DFT results

At the DD-PBE0 on HSE06 geometries level, the gallium vacancy adjacent to a tellurium-on-arsenic substitution in gallium arsenide (charge -1, spin 1/2, about Cs symmetry, nucleus: As with 3 Ga at 2.42 to 2.45 Å, 3.68 Å from the atom with the most spin, mean of 2 alike) (remark: sensitive to the k-mesh) shows a C_Q(⁷⁵As) of -52.6 MHz and a local spin population from Voronoi analysis of 0.051 electrons.